r²SCAN+rVV10 run on β-Si3N4(0001) with 6.0 NH2/nm² and 6.0 NH/nm², band of the antisymmetric C-H stretch of CH2 bonded to two C (mixed with the antisymmetric C-H stretch of CH3 bonded to C; one mode per cell) at the reacting site after the step N-H* + Si(nPr)(OMe)3 → N-Si(nPr)(OMe)2* + MeOH, cell area 1.5 nm² (remark: the product may have lower forms) finished: average length of the bonds undergoing the stretching vibration = 1.096 Å, longitudinal interatomic force constant (Cartesian IFC) of the bond = 28.8 eV/Å², relative contribution of the named vibration to the band = 61 %
r²SCAN+rVV10 run on SiO2(101) (α-cristobalite, 4.9 single silanols/nm²), band of the antisymmetric Ge-O stretch of OH bonded to Ge (one mode per cell) at the reacting site before the step Ge-O-H* + Hf(NMe2)4 → Ge-O-Hf(NMe2)3* + HNMe2 (earlier: GeCl4 binds at O-H and loses Cl as HCl, then H2O replaces the grafted group's Cl with OH, releasing HCl (three times)), cell area 1.6 nm² finished: average length of the bonds undergoing the stretching vibration = 1.749 Å, longitudinal interatomic force constant (Cartesian IFC) of the bond = 24.6 eV/Å², relative contribution of the named vibration to the band = 74 %
r²SCAN+rVV10 run on hydroxylated α-Al2O3(0001) with a bridging OH density of 15.3 nm⁻², band of the symmetric Si-Cl stretch of Cl bonded to Si (mixed with the motion of the slab's own bonds; one mode per cell) at the reacting site after the step O-H* + SiCl4 → O-SiCl3* + HCl, cell area 1.4 nm² (remark: the product may have lower forms) finished: average length of the bonds undergoing the stretching vibration = 2.061 Å, longitudinal interatomic force constant (Cartesian IFC) of the bond = 12.8 eV/Å²
r²SCAN+rVV10 run on amorphous InGaZnO4 slab bearing 6.9 OH per square nanometer of surface, band of the antisymmetric N-C stretch of CH3 bonded to N (mixed with the rock of CH3 bonded to N; one mode per cell) at the reacting site before the step O-H* + O-SiMe2(NMe2)* → (O)2SiMe2* + HNMe2 (earlier: SiMe2(NMe2)2 binds at O-H and loses NMe2 as HNMe2), cell area 1.2 nm² (remark: one small patch, and a learned potential made the glass) finished: average length of the bonds undergoing the stretching vibration = 1.465 Å, longitudinal interatomic force constant (Cartesian IFC) of the bond = 19.0 eV/Å², relative contribution of the named vibration to the band = 62 %
DFT (PBEsol) run on hydroxylated (-111) surface of monoclinic HfO2 with 2.3 terminal OH/nm² and 2.3 bridging OH/nm², band of the Si-O stretch of O bonded to three Hf and Si (mixed with the Hf-O stretch of O bonded to Hf and Si; one mode per cell) at the reacting site after the step O-H* + Si(nPr)Cl3 → O-Si(nPr)Cl2* + HCl, cell area 1.3 nm² (remark: the product may have lower forms) finished: average length of the bonds undergoing the stretching vibration = 1.798 Å
DFT (PBEsol) run on Mo(110)-(2×1)-O surface, 0.5 ML O in threefold hollows, band of the symmetric Mo-N stretch of NH2 bonded to two Mo (one mode per cell) at the reacting site after the step NH3 → NH2* + H* (NH3 dissociates at a bond to H), cell area 1.1 nm² (remark: the product may have lower forms) finished: average length of the bonds undergoing the stretching vibration = 2.148 Å
rev-vdW-DF2 run on Ru(0001) covered by a quarter monolayer of hcp-hollow O in a (2×2) structure, band of the C-H stretch of CH3 bonded to N (the 3rd highest in wavenumber of 4 such; one mode per cell) at the reacting site after the step Hf(NMe2)4 → Hf(NMe2)3* + NMe2*, cell area 1.0 nm² (remark: the product may have lower forms) finished: average length of the bonds undergoing the stretching vibration = 1.119 Å
DFT (PBEsol) run on (2×1)-reconstructed Si(100) surface with each dimer atom capped by a single H, band of the Si-H stretch of SiH bonded to three Si (3 modes per cell) at the reacting site before the step Si-H* + CoCp2 → Si-C5H5* + CoH(C5H5), cell area 1.2 nm² finished: average length of the bonds undergoing the stretching vibration = 1.506 Å
DFT (PBEsol) run on Ge(111), with one H on each top Ge atom, band of the antisymmetric N-C stretch of CH3 bonded to N (3 modes per cell) at the reacting site after the step Ge-H* + Hf(NMe2)4 → Ge-Hf(NMe2)3* + HNMe2, 1.2 nm² cell (remark: the product may have lower forms) finished: average length of the bonds undergoing the stretching vibration = 1.445 Å
rev-vdW-DF2 run on W(110), with half a layer of O in threefold hollows (2×1), band of the symmetric Si-C stretch of CH3 bonded to Si (one mode per cell) at the reacting site after the step SiMe3(NMe2) → SiMe3* + NMe2*, 1.1 nm² cell (remark: the product may have lower forms) finished: average length of the bonds undergoing the stretching vibration = 1.870 Å
DFT (PBEsol) run on bare Ir(111), band of the symmetric N-H stretch of NH2 bonded to two Ir (2 modes per cell) at the reacting site after the step N2H4 → NH2* + NH2* (N2H4 dissociates at its N-N bond), 1.0 nm² cell (remark: the product may have lower forms) finished: average length of the bonds undergoing the stretching vibration = 1.027 Å
DFT (PBEsol) run on cubic (zinc-blende) ZnS(110) with H2S adsorbed two-thirds molecularly and one-third dissociatively as SH and H, at one molecule per surface Zn site, band of the S-H stretch of weakly hydrogen-bonded SH bonded to Zn (one mode per cell), cell area 1.2 nm² finished: average length of the bonds undergoing the stretching vibration = 1.370 Å